{"compound": "InAs", "space_group": "F-43m", "system": "hydrostatic tensile loading", "method": "HSE06 on r²SCAN geometries", "remark": "not checked against measurements", "σ_ideal in hydrostatic tension (est. at r2SCAN ε_peak) [GPa]": 8.79}